{"compound": "ScRh3", "space_group": "Pm-3m", "method": "r2SCAN meta-GGA", "CIE L*": 88, "a*": -2, "colour coordinate b*": 14, "CIELAB chroma C*": 14}
{"compound": "cubic NiMnLiGe", "space_group": "F-43m, #216", "method": "r2SCAN meta-GGA", "CIE L*": 72, "a*": -8, "colour coordinate b*": 0.00, "CIELAB chroma C*": 8}
{"compound": "tetragonal Ga4In5Cd", "space_group": "P4/mmm, #123", "method": "r2SCAN meta-GGA", "CIE L*": 96, "a*": 0.00, "colour coordinate b*": 0.00, "CIELAB chroma C*": 0.00}
{"compound": "orthorhombic AlPt6Sc5", "space_group": "Immm, #71", "method": "r2SCAN meta-GGA", "CIE L*": 76, "a*": 4, "colour coordinate b*": 32, "CIELAB chroma C*": 32}
{"compound": "tetragonal Au4CuPd5", "space_group": "P4/mmm, #123", "method": "r2SCAN meta-GGA", "CIE L*": 81, "a*": 1, "colour coordinate b*": 6, "CIELAB chroma C*": 6}
{"compound": "hexagonal Bi2In2Ba", "space_group": "P63/mmc, #194", "method": "r2SCAN+rVV10", "CIE L*": 76, "a*": -1, "colour coordinate b*": -3, "CIELAB chroma C*": 4}
{"compound": "Ir6In5B2", "space_group": "P-62m", "method": "r2SCAN meta-GGA", "CIE L*": 74, "a*": -2, "colour coordinate b*": 4, "CIELAB chroma C*": 5}
{"compound": "YScCS", "space_group": "R3m", "method": "r2SCAN meta-GGA", "CIE L*": 66, "a*": -2, "colour coordinate b*": 6, "CIELAB chroma C*": 6}
{"compound": "tetragonal Ga2Fe2LaB", "space_group": "P4/mmm, #123", "method": "r2SCAN meta-GGA", "CIE L*": 75, "a*": 0.00, "colour coordinate b*": 4, "CIELAB chroma C*": 4}
{"compound": "Zr2Zn2In", "space_group": "P4/mbm", "method": "r2SCAN meta-GGA", "CIE L*": 76, "a*": 1, "colour coordinate b*": 0.00, "CIELAB chroma C*": 1}
{"compound": "cubic Sn3Sc4", "space_group": "I-43d, #220", "method": "r2SCAN meta-GGA", "CIE L*": 75, "a*": 1, "colour coordinate b*": 4, "CIELAB chroma C*": 4}
{"compound": "monoclinic GaIr2Ca8", "space_group": "C2/m, #12", "method": "r2SCAN meta-GGA", "CIE L*": 77, "a*": 1, "colour coordinate b*": 5, "CIELAB chroma C*": 5}
{"compound": "MgZn3Sb3", "space_group": "R-3", "method": "r2SCAN meta-GGA", "CIE L*": 70, "a*": 1, "colour coordinate b*": -7, "CIELAB chroma C*": 7}
{"compound": "orthorhombic ErSi", "space_group": "Pnma, #62", "method": "r2SCAN meta-GGA", "CIE L*": 72, "a*": -1, "colour coordinate b*": -3, "CIELAB chroma C*": 3}
{"compound": "monoclinic PtPdY2", "space_group": "P21/m, #11", "method": "r2SCAN meta-GGA", "CIE L*": 74, "a*": 0.00, "colour coordinate b*": 1, "CIELAB chroma C*": 1}
{"compound": "rhombohedral Rh4TiMg3", "space_group": "R-3m, #166", "method": "r2SCAN meta-GGA", "CIE L*": 78, "a*": 1, "colour coordinate b*": 0.00, "CIELAB chroma C*": 1}